Calculated properties

With PBE0-D3(BJ), we obtain for the gas-phase reaction Ir(Me-amd)(cod) → Ir(cod) + Me-amd (Me-amd: N,N'-dimethylacetamidinato, cod: 1,5-cyclooctadiene) a shortest Ir-N distance to the leaving ligand in the reactant of 2.069 angstrom, a maximum Ir–N bond distance to the dissociating ligand in the undissociated reactant of 2.073 angstrom, a summed Wiberg-Mayer bond order to the departing ligand of 0.87, a QTAIM charge of the leaving ligand in the reactant of -0.44 e and an electronic bond dissociation energy without fragment relaxation of 517 kJ mol⁻¹.